{"compound": "copper (Cu)", "space_group": "No. 225", "system": "interstitial boron atom paired with a substitutional fluorine atom on the copper site, pair at 3.49 Å in a cell of 108 lattice sites, no bridging host atoms, 6 Cu in the first shell of B", "method": "r²SCAN", "displacement of F off the lattice site [Å]": 0.45}